TASK run on near-interfacial V_O defect with one S atom added, a-HfO₂ on a-In₂O₃, 0.6 Å deep in a-In₂O₃, measured from interface 1 (remark: one site in one model; the glass itself may hold the carrier; includes a wider rearrangement of the stack; the same calculation in HSE06 missed its lab check) finished: Fermi level above the amorphous In₂O₃ VBM at which charge states +2 and 0 have equal formation energy = 0.90 eV